## 5-layer stack of MoS2 in AbA BcB CbC AcA CbC stacking, atomic planes listed from the bottom, A/B/C for anions and a/b/c for cations
rev-vdW-DF2 with spin-orbit coupling results
remark: not checked against measurements
calculated E_g: 0.93 eV

## CH3NCH2 adsorbed on Si-terminated TaSi2(10-12)
rev-vdW-DF2 results
d_min(C–Si), adsorbate C to surface Si: 1.91 Å
d_min(N–Si), adsorbate N to surface Si: 1.93 Å
d_min(N–Ta), adsorbate N to surface Ta: 2.27 Å
longest intra-adsorbate C-H bond length: 1.11 Å
C-N bond length of the adsorbed species: 1.48 Å

## vacancy-compensated monoclinic P21/c HfO₂ (6.25 cation% Y, 1.56% of O sites vacant) with the dopants in successively filled adjacent cation layers perpendicular to [010] of the polar phase, no external stress, supercell composition Hf₃₀Y₂O₆₃
r²SCAN+rVV10 results
min(a_pc, b_pc, c_pc): 5.114 Å
intermediate pseudocubic lattice parameter: 5.196 Å
longest pseudocubic lattice constant: 5.280 Å

## rutile tin dioxide (P4₂/mnm), fluorine–aluminum defect pair (F_O–Al_Sn), most stable configuration of each charge state
HSEsol results
remark: the supercell may bias an open shell's anisotropy; not checked against measurements
slope of defect formation energy vs. (001) biaxial tensile strain, charge state +1, Fermi level at VBM: 79 meV/%
strain coefficient of the formation energy for uniaxial stress along [100], tension positive, charge state q = +1, E_F = VBM: 16 meV/%

## hexagonal InP (indium phosphide) (P6₃mc), extrinsic SF on (0001)
PBEsol on r²SCAN geometries results
remark: not checked against measurements
fault energy per unit area: -32.3 mJ/m²

## non-crystalline SiO₂ with 4.1 surface OH groups per square nanometer, reaction [C6H4N3]* + Ru(tmm)(CO)3 → [C6H4N3]Ru(tmm)(CO)2* + CO (Ru(tmm)(CO)3 = tricarbonyl(trimethylenemethane)ruthenium) at a full inhibitor layer of benzotriazole (bound by benzotriazole + OH* → C6H4N3* + H2O; 2.1 per nm²), less one molecule per cell,, simulation cell cross-section 1.45 nm²
optB88-vdW//r²SCAN+rVV10 results
remark: not checked against measurements; a lower path may exist; an unconfirmed saddle; one patch of a glass that a learned potential made; the reference layer relaxed to a lower form; the slab has a lower form
ΔE‡ relative to the separated reactants: 1.08 eV
activation energy from the adsorbed state: 2.03 eV

## Pb2ZrTiO6 (R3m), C on O's site, on the 9b site with 1 Zr + 1 Ti + 1 Pb neighbours at a mean 2.19 Å
hybrid DFT (HSE06) results
highest stable defect charge state: 6 e
lowest charge state that is stable: -2 e

## scission by HF(aq) with CH3COOH(aq) of the Si–N bond in the Si(NH₂)₃-N(SiH₃)₂ cluster model of SiN_x, microsolvated by 3 additional H2O, c(preassociated etchant) = 1 mol/L, competing associative path, not the lowest path found
r²SCAN-D4/SMD//B3LYP-D4 results
remark: this method missed its lab check; ωB97M-V's Si-N barriers are far below those from measured etch rates
ΔG‡ at 25 °C (maximum rise in G from the reactants or any prior minimum): 83.2 kJ/mol

## wurtzite AlN(0001) film sandwiched between Si-terminated NiSi₂(111) electrodes under short-circuit conditions, 8-cation-plane slab, NiSi₂ of the fluorite type strained in plane to fit the ferroelectric, abrupt interfaces, no domain walls
r²SCAN+rVV10 results
remark: not checked against measurements; the electrode is strained by up to 5.8%; an electrode reconstructed
P_z(mid-film structure) − P_z(layered hexagonal) at zero field: 137.9 μC cm⁻²
D-field in the middle of the film: 140.3 μC cm⁻²
out-of-plane strain at the film centre with respect to bulk constrained to the same in-plane lattice: 0.3 %

## reduced-density amorphous InGaZnO₄ (ρ = 5.53 g cm⁻³), O atom (bonded to 1 In, 1 Ga and 1 Zn at 1.87 to 2.11 Å), quenched structure 4, no defects
DFT (r2SCAN) results
remark: such values missed their lab check; a learned potential made the glass
electric quadrupole coupling constant C_Q of the O-17 nucleus: 5.15 MHz
asymmetry parameter of the nuclear quadrupole interaction: 0.39

## amorphous indium gallium zinc oxide with an atomic ratio of In:Ga:Zn = 3:1:2, In atom (neighbours O at 2.18, 2.18, 2.23, 2.25, 2.25 and 2.32 Å; nearest metal Ga at 3.05 Å; 2.59 Å from the defect) at interstitial H (charge +1; as a hydroxyl; nearest metals In at 2.6 Å, In at 2.6 Å, In at 2.7 Å, In at 3.1 Å and In at 3.3 Å)
LAK ΔSCF on r²SCAN geometries results
remark: not checked against measurements; a learned potential made the glass; without the cell's charged background, about 0.2 eV higher per unit of positive charge
In 3d binding energy relative to the average for indium in the defect-free film: 0.40 eV

## non-crystalline In-Ga oxide of metal composition In:Ga = 3:1, In atom (bonded to 6 O; to 5 O without the defect; 2.66 Å from the defect) at interstitial H (charge +1; as a hydroxyl; nearest metals In at 2.5 Å, In at 2.7 Å, In at 2.7 Å, In at 2.9 Å and In at 3.2 Å)
DFT (r2SCAN) results
remark: such values missed their lab check, which had only other elements; a learned potential made the glass
¹¹⁵In quadrupole coupling C_Q (eQV_zz/h): 187 MHz
asymmetry parameter of the nuclear quadrupole interaction: 0.11